Within DFT-PBEsol, the (110) Rh$_{4}$CoGa$_{5}$ surface in No. 123 (6.3 Å slab) is found to have an avg. NN distance r$_{NN}$ of 2.514 angstrom, a slab thickness between the outermost nuclei of 4.441 angstrom and a shortest interatomic distance of 2.369 angstrom.
the (10$\bar{1}$0) YSeF surface in No. 194 (10.5 Å slab) was studied in vdW-DF3-opt1, where its electron affinity equals 4.43 eV.